MgLa2SiO6 (No. 148) by HSE06 => D_calc 6.445 g/cc, average nearest-neighbor distance 1.953 Å, lattice parameter a 5.390 Å, c 13.09 Å, mean Si-site bond distance (CN = 6) 1.793 Å
GaBr2 (C2/m) by r²SCAN+rVV10 => D_calc 4.049 g/cc, average nearest-neighbor distance 2.367 Å, lattice parameter a 9.759 Å, b 7.533 Å, c 5.240 Å, conventional-cell β 102.2 ° [measured: GaBr2 (phase not stated): density = 3.471 g/cm³]
Ir2Cu (P2/m) by PBEsol => D_calc 18.51 g/cc, average nearest-neighbor distance 2.593 Å, lattice parameter a 4.625 Å, b 2.677 Å, c 6.492 Å, conventional-cell β 90.14 °
Mg2Cd3S4Se (I-4m2) by PBEsol => D_calc 4.007 g/cc, average nearest-neighbor distance 2.501 Å, lattice parameter a 4.119 Å, c 28.97 Å, mean Cd-site bond distance (CN = 4) 2.527 Å
TiCoCu4 intermetallic (No. 216) by PBEsol => D_calc 8.306 g/cc, average nearest-neighbor distance 2.467 Å, lattice parameter a 6.609 Å, mean Ti-site bond distance (CN = 16) 2.771 Å
tantalum tungsten vanadium selenide (Ta2WVSe8) (No. 156) by r²SCAN+rVV10 => D_calc 7.873 g/cc, average nearest-neighbor distance 2.557 Å, lattice parameter a 3.393 Å, c 25.98 Å, mean Se-site bond distance (CN = 3) 2.557 Å
NbRu3 intermetallic (No. 139) by r2SCAN => D_calc 11.27 g/cc, average nearest-neighbor distance 2.730 Å, lattice parameter a 3.861 Å, c 7.835 Å, mean Ru-site bond distance (CN = 12) 2.743 Å
AgCd (Pm-3m), +2.25% biaxial strain in the (001) plane by r2SCAN => D_calc 9.744 g/cc, average nearest-neighbor distance 2.903 Å, smallest first-neighbour distance of cadmium 2.903 Å, d_max from Cd to its first coordination shell 2.903 Å, strain component in the direction normal to (001) -4.455 %
Pt3Pd4 (R3) by r2SCAN => D_calc 15.94 g/cc, average nearest-neighbor distance 2.752 Å, lattice parameter a 7.336 Å, c 6.777 Å, mean Pd-site bond distance (CN = 12) 2.773 Å
Zr4PdNi intermetallic (No. 97) by r2SCAN => D_calc 7.621 g/cc, average nearest-neighbor distance 2.758 Å, lattice parameter a 6.599 Å, c 5.303 Å, mean Pd-site bond distance (CN = 10) 2.779 Å
TbCu4Au intermetallic (No. 216) by PBEsol => D_calc 11.73 g/cc, average nearest-neighbor distance 2.613 Å, lattice parameter a 7.017 Å, mean Cu-site bond distance (CN = 6) 2.481 Å [measured: a = 7.134 Å (AuBe5 type, 298 K, annealed at 500 C, value read from a graph, X-ray powder diffraction)]
Ti3Si5C8 (No. 156) by rev-vdW-DF2 => D_calc 3.442 g/cc, average nearest-neighbor distance 1.870 Å, lattice parameter a 2.902 Å, c 25.15 Å, mean first-shell distance ⟨R⟩ for the Ti site 2.225 Å